With r2SCAN, we obtain for a (100)-oriented surface of ZrNiGe [Pnma] (6.5 Å film) an average nearest-neighbor distance ⟨d_NN⟩ of 2.441 Å, a distance between the top and bottom atomic planes of the slab of 6.074 Å and a closest atom–atom distance of 2.311 Å.

Calculations on a (110)-oriented surface of LaY2In3 [P4/mmm] (5.3 Å film) with r2SCAN yield an average nearest-neighbor distance ⟨d_NN⟩ of 3.248 Å, a distance between the top and bottom atomic planes of the slab of 3.213 Å and a closest atom–atom distance of 3.203 Å.